First-principles data

According to BEEF-vdW, the calcium hexafluorotitanate (110) surface (Fm-3m) (slab thickness = 11.6 Å) (remark: doubtful: it includes the strain energy of another functional's geometry) has a surface energy per unit area of 0.53 J/m².
At the PET-OMat-S (machine-learned potential) level, the ZnCo2Y3 (110) surface (P4/mmm) (slab thickness = 9.4 Å) shows a surface energy per unit area of 1.04 J/m².
At the DFT-PBEsol level, the VTi3C2P2 (11-20) surface (P3m1) (slab thickness = 6.2 Å) shows a surface energy per unit area of 2.65 J/m².
According to DFT-PBEsol, the Bi2Mn2Ca (010) surface (P21/m) (slab thickness = 8.1 Å) (remark: not the ground state) has a surface energy per unit area of 0.84 J/m².
According to hybrid DFT (HSE06), the potassium tetrachloroaurate (001) surface (P21/c) (slab thickness = 6.0 Å) has a surface energy per unit area of 0.06 J/m².
According to DFT-PBEsol, the (10-10) surface of Ti2CSb (P63/mmc) (8.3 Å film) has a surface energy per unit area of 2.41 J/m².
According to DFT (r2SCAN), the (10-10) surface of PtAl4Si (R-3m) (4.9 Å film) has a surface energy per unit area of 1.27 J/m².
At the MACE-MPA-0 (machine-learned potential) level, the ordered HgSe0.5Te0.5 (110) surface (I-42d) (slab thickness = 6.7 Å) shows a surface energy per unit area of 0.12 J/m².
According to r2SCAN+SOC, the (110) surface of Mg3Au2Zn2 (Cmmm) (11.9 Å film) (remark: doubtful: it includes the strain energy of another functional's geometry) has a surface energy per unit area of 1.13 J/m².
According to DFT (r2SCAN), the InY2N (110) surface (Cmcm) (slab thickness = 10.3 Å) has a surface energy per unit area of 1.31 J/m².
At the DFT (r2SCAN) level, the GeSiC (110) surface (I41md) (slab thickness = 14.2 Å) shows a surface energy per unit area of 1.43 J/m².
At the PET-OMAD-S (machine-learned potential) level, the (001) surface of TaNbN (P21/m) (10.8 Å film) shows a surface energy per unit area of 2.70 J/m².
At the DFT (r2SCAN) level, the (101) surface of IrO2 (P42/mnm) (12.9 Å film) shows a surface energy per unit area of 2.00 J/m².
At the hybrid DFT (HSE06) level, the Al4CoRhRu2 (11-20) surface (R3m) (slab thickness = 6.2 Å) (remark: doubtful: it includes the strain energy of another functional's geometry) shows a surface energy per unit area of 2.55 J/m².
At the MACE-MPA-0 (machine-learned potential) level, the AlIn2As3 (110) surface (Cmc21) (slab thickness = 8.2 Å) shows a surface energy per unit area of 0.46 J/m².
According to hybrid DFT (HSE06), the GaRh2Mn (110) surface (Fm-3m) (slab thickness = 8.4 Å) (remark: doubtful: it includes the strain energy of another functional's geometry) has a surface energy per unit area of 1.88 J/m².
At the DFT (r2SCAN) level, the (010) surface of Sc2CuGa2 (C2/m) (8.2 Å film) shows a surface energy per unit area of 1.68 J/m².
At the DFT (LDA) level, the tin ditelluride (0001) surface (P-3m1) (slab thickness = 22.8 Å) (remark: doubtful: it includes the strain energy of another functional's geometry) shows a surface energy per unit area of 0.25 J/m².
According to DFT-PBEsol, the PdMoTi2 (110) surface (Fm-3m) (slab thickness = 8.8 Å) has a surface energy per unit area of 2.41 J/m².
At the EAM (force field) level, the Cu3Ag2Pt (110) surface (Pmmm) (slab thickness = 6.6 Å) shows a surface energy per unit area of 1.37 J/m².
According to DFT (r2SCAN), the (001) surface of potassium tetrachloroferrate(III) (P21/c) (slab thickness = 9.7 Å) has a surface energy per unit area of 0.07 J/m².
At the PET-OMat-S (machine-learned potential) level, the PtCaAs (110) surface (Pmc21) (slab thickness = 7.8 Å) shows a surface energy per unit area of 0.90 J/m².
According to DFT (r2SCAN), the PdCoTi2 (110) surface (P4/mmm) (slab thickness = 7.9 Å) (remark: doubtful) has a surface energy per unit area of 1.93 J/m².
At the AM05 level, the tantalum monoxide (110) surface (Pm-3m) (slab thickness = 12.8 Å) (remark: doubtful: it includes the strain energy of another functional's geometry) shows a surface energy per unit area of 2.97 J/m².